First-principles data

The etch step *InCl + Cl2(g) → *InCl-Cl + Cl (on 1 P), where Cl is shared with In (Cl2 splitting its Cl-Cl bond; once the site has reacted with 1 Cl2) on InP(110) at zero adsorbate coverage (1.47 nm² surface cell) was studied in r2SCAN+rVV10 (remark: the saddle covers only a later part of the step), where its In-Cl distance at the transition state (a bond that the reaction forms) equals 2.87 Å, its Cl-Cl distance at the transition state (a bond that the reaction breaks) equals 3.31 Å and its lower bound on the transition state's imaginary frequency equals 45 cm-1.